Calculated properties

a-SiO2 (4.1 OH/nm²), reaction O-H* + Ru(dmpd)2 → O-Ru(dmpd)* + Hdmpd (Ru(dmpd)2 = bis(2,4-dimethylpentadienyl)ruthenium) at a full inhibitor layer of bis(dimethylamino)dimethylsilane (bound by SiMe2(NMe2)2 + H* → SiC4H12N* + C2H7N; 2.1 per nm²), surface cell area 1.45 nm², p = 10 Pa by transition-state theory on r2SCAN+rVV10 (remark: not checked against measurements; one patch of a glass that a learned potential made; the separated products may be too high; the slab has a lower form; with estimated vibrations) → Arrhenius activation energy for desorption of the gaseous product at 250 °C 0.92 eV, base-10 logarithm of the Arrhenius A factor for release of the gaseous product from the surface, in s⁻¹, at 250 °C 19.7, log10(k_des/s⁻¹) of the gaseous product at 250 °C 10.8